When the splitting of a free WHF2 molecule into neutral WF2 and H fragments is calculated with CCSD(T)//ωB97X-D3(BJ) (remark: not checked against measurements; a ground state's spin is unsure), the bond dissociation energy at 0 K is 2.51 eV.

When the splitting of a free SnH2 molecule into neutral SnH and H fragments is calculated with ωB97M-V//ωB97X-D3(BJ) (remark: not checked against measurements), the bond dissociation energy at 0 K is 2.58 eV.